Calculated properties

Compound	Space group	Method	Volume [Å³ per atom]
Bi1 Fe1 O4	No. 26	r2SCAN+U	13.2